Relaxed structures from a DFT study of the reaction O-H* + VOCl3 → O-VOCl2* + HCl (first ligand exchange) on hydroxylated monoclinic HfO2(-111), with 2.3 terminal OH and 2.3 bridging OH per nm²

They can include metastable forms and reference structures, such as a clean host or a free molecule. Learned potentials proposed many of the starting structures, and made any amorphous part.

A slab (Cl2H11Hf36O79V), relaxed in r2SCAN+rVV10 with the first 45 atoms held:
129
Lattice="11.8704 0 0 -4.9449 11.0328 0 0 0 27.5" pbc="T T F"
H 5.751 0.775 6.004
H 0.148 4.439 6
H 6.411 8.122 6.001
O 6.536 0.742 6.556
O 0.933 4.409 6.553
O 7.196 8.091 6.554
H 7.313 2.317 6.789
H 1.708 5.995 6.787
H -3.897 9.674 6.787
O 7.827 3.063 7.194
O 2.221 6.74 7.193
O -3.384 10.418 7.194
O 10.59 0.437 7.717
O 4.985 4.115 7.717
O -0.62 7.793 7.717
O 4.18 0.523 7.891
O -1.425 4.201 7.891
O 4.84 7.878 7.891
O 1.743 1.992 8.309
Hf 9.5 2.307 8.263
O 8.008 5.67 8.308
Hf 3.895 5.984 8.263
O 2.403 9.348 8.307
Hf -1.71 9.662 8.263
Hf 6.26 0.164 8.485
O 8.253 0.694 8.528
Hf 3.756 2.563 8.468
Hf 0.655 3.841 8.484
O 2.648 4.372 8.528
Hf -1.849 6.241 8.467
Hf 6.92 7.519 8.484
O -2.957 8.05 8.527
Hf 4.416 9.918 8.467
Hf 0.508 0.409 8.787
Hf 6.774 4.087 8.787
Hf 1.168 7.764 8.787
O 5.817 2.115 9.188
O 0.213 5.793 9.187
O 6.478 9.47 9.187
O -0.555 2.245 9.378
O 5.71 5.923 9.378
O 0.105 9.6 9.378
O 8.502 3.201 9.728
O 2.897 6.879 9.728
O -2.708 10.556 9.728
O 3.706 2.776 10.43
O -1.912 6.437 10.431
O 4.364 10.126 10.448
O 6.627 0.151 10.799
O 1.006 3.822 10.774
O 7.268 7.513 10.804
O 0.204 0.292 10.944
O 6.474 3.985 10.943
O 0.86 7.656 10.934
Hf 5.505 1.98 11.294
Hf -0.113 5.646 11.288
Hf 6.129 9.345 11.321
Hf -0.269 2.276 11.547
Hf 0.393 9.64 11.534
O 4.221 0.419 11.575
O -1.381 4.088 11.612
Hf 5.998 5.961 11.575
O 4.878 7.765 11.63
O 9.632 1.676 11.696
O 4.027 5.362 11.691
Hf 2.899 7.169 11.747
O -1.595 9.038 11.677
Hf -2.691 10.865 11.736
Hf 8.51 3.495 11.757
Hf 8.38 0.114 12.029
Hf 2.756 3.796 11.974
Hf -2.845 7.46 11.974
O 1.767 1.802 12.334
O 8.037 5.47 12.371
O 2.422 9.147 12.354
O 7.242 1.962 12.508
O 1.624 5.619 12.481
O -3.977 9.305 12.538
O 4.549 2.999 12.839
O -1.056 6.677 12.836
O 5.219 10.31 12.923
O -0.279 2.55 13.575
O 6.018 6.256 13.619
O 0.366 9.931 13.554
O 8.801 3.542 13.934
O 3.156 7.167 13.906
O -2.373 10.907 13.881
O 8.022 0.015 14.1
O 2.41 3.648 14.064
O -3.171 7.341 14.081
Hf 1.474 1.698 14.494
Hf 7.737 5.371 14.533
Hf 2.091 9.045 14.482
O 5.607 1.407 14.741
O -0.018 5.068 14.72
Hf -3.583 9.315 14.683
Hf 7.599 1.936 14.826
Hf 4.495 3.211 14.799
Hf 1.966 5.586 14.794
Hf -1.109 6.883 14.796
O 0.277 0.089 14.915
Hf -1.26 3.469 15.045
O 6.51 3.794 15.033
O 0.882 7.449 14.99
O 6.313 8.717 15.012
Hf 5.16 10.584 14.953
Hf -0.589 10.857 15.036
Hf 4.894 7.135 15.055
O 4.063 5.208 15.308
O 9.673 1.592 15.422
O -1.557 8.947 15.364
O 3.881 9.016 15.406
O 3.265 1.665 15.565
O -2.332 5.351 15.582
O 0.43 2.71 16.087
O 1.064 10.072 16.086
O 6.802 6.484 16.184
H 0.948 3.438 16.517
H 1.592 10.81 16.498
O 7.314 1.303 16.733
O 1.718 5.023 16.717
O -3.651 8.822 16.773
H 8.075 1.24 17.316
H 2.472 5.065 17.312
V 6.722 7.829 17.34
H -2.821 8.738 17.254
Cl 4.46 7.191 17.643
Cl 5.765 10.08 17.63
O 7.302 7.347 18.709
